First-principles data

[r2SCAN+rVV10] clean Cu(111) surface, reaction HfI4 → HfI3* + I*, lateral cell area: 0.88 nm²: Hf–I separation at the saddle point for the bond that breaks = 3.89 angstrom, lower limit of the transition-state imaginary frequency = 21 cm-1, ZPE contribution to the energy of the transition state measured from the separated reactants = 0.00 eV